First-principles data

## low quartz (silica), substitutional C on the Si site adjacent to substitutional Hf on the Si site, defect charge 0, C1 point symmetry
RPBE at r2SCAN's lattice results
remark: the structure may be metastable in r2SCAN
mean C–O distance (defect C to 3 O neighbours): 1.394 Å

## amorphous In-Ga mixed oxide with a molar In-to-Ga ratio of 2:1, In atom (bonded to 6 O; 3.08 Å from the defect) at interstitial H (charge -1; as a hydroxyl; nearest metals In at 2.4 Å, In at 2.5 Å, In at 2.6 Å, Ga at 2.8 Å and In at 3.1 Å)
HSE06 on r2SCAN geometries results
remark: such values missed their lab check, which had only other elements; a learned potential made the glass; the structure isn't a minimum in HSE06; it may ionize in a larger cell; metals trap two of the electrons, and in HSE06 such forms are almost never as stable as charge +1
nuclear quadrupole interaction constant C_Q(¹¹⁵In): 248 MHz

## a-Al2O3 (7.2 OH/nm²), reaction [C2H3O2]* + MoOF4 → F* + [C2H3O2]MoOF3* at a full inhibitor layer of acetic acid (bound by AcOH + OH* → C2H3O2* + H2O; 5.4 per nm²), less one molecule per cell,, supercell area of 1.11 nm²
optB88-vdW//r2SCAN+rVV10 results
remark: not checked against measurements; in the adsorbed product the ligand only bridges to the surface; one patch of a glass that a learned potential made; the reference layer relaxed to a lower form; the slab has a lower form
ΔEr for forming the adsorbed products from the non-interacting reactants: -0.81 eV

## bromine-covered germanium (111) surface, reaction H2(g) + Br* → H* + HBr(g) (exchange with a surface group; the two bonds swap partners) at a surface Ge atom, surface supercell of 1.25 nm²
HSE06-D3(BJ)//r2SCAN+rVV10 results
remark: not checked against measurements
reaction energy ΔE, separated reactants → separated products: 0.72 eV
energy of the adsorbed products relative to the separated reactants, before desorption: 0.43 eV
E_des of the gaseous product: 0.30 eV

## Se adatom on free-standing monolayer InSe
HSE06 results
remark: the carrier is lower when delocalised; the same atoms are lower as another defect; such values missed their lab check
(0/-) charge transition level above the VBM: 2.68 eV
(0/-) charge transition level below the CBM: -0.41 eV
defect level ε(0/-1) with respect to the vacuum level: -3.76 eV

## cleavage of the Sc–O bond by H3PO4 in water for the Sc(OH)2(H2O)-OSc(OH)2(H2O) cluster model of Sc2O3, extra explicit waters: 3, etchant: 1 M, path: new group binds to the metal first
LC-ωPBE-D3(BJ)/SMD//B3LYP-D4 results
remark: this method missed its lab check; includes the metal's uptake of water; the metal may hold too few waters; forms with a further bridge, which can be much lower, were left out
relative Gibbs energy of the pre-reactive complex (25 °C, separated reactants as zero): -95.0 kJ/mol
G_rel of the 1st TS (forming Sc–O bond, 25 °C, zero at separated reactants): -91.0 kJ/mol
relative Gibbs energy ΔG of the intermediate (bond uncleaved, incoming non-water group bound to the metal, 25 °C, separated reactants as zero): -146.1 kJ/mol
Gibbs energy at 25 °C of the second transition state, where the scandium–oxygen bond breaks, referenced to infinitely separated reactants: -92.7 kJ/mol
Gibbs energy ΔG of the post-reactive complex relative to the reactants at infinite separation (25 °C): -102.3 kJ/mol

## gas-phase reaction ZnCl2 + H2S → ZnCl(SH) + HCl
PBE0-D3(BJ) results
remark: not checked against measurements; the saddle lies below the separated products; the barrier from the reactants' complex may be much higher
enthalpy of activation at 298 K (one step, relative to separated reactants): 15.4 kJ/mol
activation entropy ΔS‡ at 298 K and 1 bar, elementary step, referenced to the isolated reactants: -124 J/(mol K)

## clean Ru(0001), C atom (in C14H16Ru; bonded to 3 C and Ru; one of 2 alike) of reacted Ru(EtCp)2 (split into C14H16Ru (on Ru) and 2 × H (on Ru)), adsorbed at an areal density of 0.99/nm²
RPBE ΔSCF on r2SCAN+rVV10 geometries results
remark: not checked against measurements; other products may be lower; the hole is probably overscreened in this small cell
core-level C 1s binding-energy shift (relative to C bonded to 3 C and Ru in gaseous Ru(EtCp)2, after adding the adsorbate-free surface's work function): 0.04 eV

## amorphous InGaZnO4 of low density (4.75 g/cm³), O atom (bonded to 2 In and 1 Zn at 1.90 to 2.10 Å), defect-free, quenched sample 6
r2SCAN with semicore states results
remark: such values missed their lab check; a learned potential made the glass
¹⁷O quadrupolar coupling constant C_Q: 4.97 MHz

## Y2CH2 in P-3m1, r2SCAN structure
PBEsol + Boltzmann transport with a constant mean free path results
remark: the same calculation in r2SCAN missed its lab check; the mean Hall coefficient's sign depends on the scattering that is assumed
ordinary low-field Hall coefficient RH for B ∥ a at 295 K (negative for electrons): -22.8 ×10⁻¹⁰ m³/C
normal Hall coefficient at 295 K in a weak magnetic field parallel to c (negative for n-type conduction): -13.9 ×10⁻¹⁰ m³/C
ordinary Hall coefficient R0 in the weak-field limit at 295 K, averaged over directions (negative for electron-like carriers): -19.9 ×10⁻¹⁰ m³/C

## transition state for N diffusion into Rh(110), N coverage 1.6 × 10¹⁴ cm⁻², lowest-energy adsorption site ↔ lowest-energy subsurface site no deeper than 2.15 Å
rev-vdW-DF2 results
N z-coordinate relative to the top atoms of the clean slab (positive towards vacuum): -0.37 Å
r(N–nearest Rh): 1.82 Å
net Bader charge of N: -0.70 e

## gaseous SiMe2(OiPr)⁺, singlet, cation of: isopropoxodimethylsilicon
ωB97X-D3(BJ) results
Si–C distance (center to ligand): 1.823 Å
interatomic distance d(Si-O): 1.570 Å
C–Si–C interatomic angle: 123 °
minimum C-Si-O angle: 116 °
largest angle subtended at Si by C and O: 121 °

## tetragonal (P42/nmc) Hf0.5Zr0.5O2 with Er on 18.8% of the cation sites and compensating vacancies on 4.69% of the O sites, stress-free, one quasi-random Hf13Zr13Er6O61 cell
r2SCAN+rVV10 results
remark: this method missed its lab check; the tetragonal cell is distorted, and is tetragonal only on average; nearer to cubic than to tetragonal
direction-averaged clamped-strain static permittivity: 28.9
minimum principal static dielectric constant (clamped, constant strain): 25.9
intermediate principal value of the clamped static dielectric tensor: 26.3
largest principal static dielectric constant at fixed strain: 34.4

## hexagonal gallium nitride, substitutional Ag on the Ga site, total spin moment of 3 μB in the +1 charge state and 2 μB in the 0 charge state
HSE06 + one-dimensional multiphonon theory results
remark: such values missed their lab check badly, and real capture can be far faster
direct non-radiative multiphonon capture cross-section for holes at 300 K, defect initially in charge state 0: 2.8e-15 cm²
direct non-radiative multiphonon capture cross-section for holes at 150 K, defect initially in charge state 0: 3e-15 cm²
direct non-radiative multiphonon capture cross-section for holes at 450 K, defect initially in charge state 0: 3.1e-15 cm²
nonradiative hole capture coefficient at 300 K, direct multiphonon emission, for a centre initially in charge state 0: 2.9e-08 cm³/s
activation energy of the hole capture cross section near 300 K for charge state 0: 0.00 eV

## MoO(acac)2(OH) adsorbed on Mo(321), acac: acetylacetonate
rev-vdW-DF2 results
nearest-neighbour distance from adsorbate Mo to surface Mo: 2.52 Å
shortest C–Mo bond length between adsorbate and surface: 2.15 Å
shortest O–Mo bond length between adsorbate and surface: 2.05 Å
length of the longest C-C bond within the adsorbed species: 1.51 Å
length of the longest C-O bond within the adsorbed species: 1.43 Å
length of the longest Mo-O bond within the adsorbed species: 2.26 Å

## tetragonal (P42/nmc) Hf0.5Zr0.5O2 doped with Mo on 12.5% of the cation sites and charge-compensating vacancies on 6.25% of the cation sites, stress-free, Zr14Hf12Mo4O64 SQS supercell, one configuration
r2SCAN+rVV10 results
remark: the tetragonal cell is distorted, and is tetragonal only on average
ECN of O: 2.8
average first-shell bond length of O: 2.066 Å

## gas-phase dissociative ionization e⁻ + SnHEt3 → SnHEt2⁺ + C2H5 + 2 e⁻
ωB97M-V//ωB97X-D3(BJ) results
remark: not checked against measurements
thermodynamic threshold (T = 0 K): 9.24 eV

## reaction W((CH3)3CN)(N(CH3)2)2* → W(N(CH3)2)2* + (CH3)3CN* on Si-terminated tetragonal WSi2(112)
r2SCAN+rVV10//rev-vdW-DF2 results
remark: the same calculation in rev-vdW-DF2 missed its lab check
activation barrier relative to the adsorbed reactant: 1.24 eV

## electron-impact fragmentation of GeHFCl gas into the cation GeHCl⁺ and the atomic anion F⁻
CCSD(T)//ωB97X-D3(BJ) results
remark: not checked against measurements
thermodynamic threshold (T = 0 K): 9.89 eV

## clean TiN(100), reaction C4H12NSi* + H2 → C4H13NSi + H* at a full inhibitor layer of bis(dimethylamino)dimethylsilane (bound by SiMe2(NMe2)2 → SiC4H12N* + C2H6N*; 1.1 per nm²), cell footprint 1.78 nm², gas pressure set to 10 Pa
transition-state theory on rev-vdW-DF2//r2SCAN+rVV10 results
remark: r2SCAN+rVV10 missed its lab check on layers' densities and losses; its electronic state is in doubt; other bonds change too
common logarithm of the net per-site reaction rate in s⁻¹ at 150 °C, competition from other reactions ignored: -24.7
common logarithm of the net per-site reaction rate in s⁻¹ at 250 °C, competition from other reactions ignored: -19.4
common logarithm of the net per-site reaction rate in s⁻¹ at 350 °C, competition from other reactions ignored: -15.8
common logarithm of the net per-site reaction rate in s⁻¹ at 450 °C, competition from other reactions ignored: -13.2

## acid attack by aqueous H3O⁺ on the silicon nitride model cluster Si(NHSiH3)2(OH)-NHSiH3 with hydrolysis of its Si–N bond, extra explicit waters: 3, etchant: 1 M, mechanism: associative
LC-ωPBE-D3(BJ)/SMD//B3LYP-D4 results
remark: this method missed its lab check; the change with temperature is unreliable; ωB97M-V's Si-N barriers are far below those from measured etch rates
log10(k_Eyring/s⁻¹) per bond at 80 °C with 1 mol/L etchant: 3.4
log10(k_Eyring/s⁻¹) per bond at 160 °C with 1 mol/L etchant: 3.3

## o-hafnium oxide in Pca2_1, No. 29, interstitial H atom, at the global minimum of its migration energy profile
r2SCAN results
remark: a rival form or path lies close; not checked against measurements
algebraically smallest eigenvalue of Pij, the elastic dipole tensor, in the +1 charge state with EF at the valence-band edge (positive if the crystal expands): -1.9 eV
intermediate principal component of the defect elastic dipole in charge state +1, Fermi energy at the valence-band maximum, positive for a defect that expands the host: 3.4 eV
largest principal value of the elastic dipole tensor in charge state +1 with the Fermi level at the VBM (positive for lattice expansion): 5.1 eV

## the reaction CH3C* → CH2C* + H* on W(110)
rev-vdW-DF2 results
remark: this method missed its lab check
activation barrier relative to the adsorbed reactant: 0.58 eV

## gaseous Ni(EtCp)2⁻, doublet, rearranged, anion of: bis(ethylcyclopentadienyl)nickel
ωB97X-D3(BJ) results
Ni partial atomic charge (Hirshfeld): 0.14 e
Hirshfeld spin population on the Ni atom: 0.89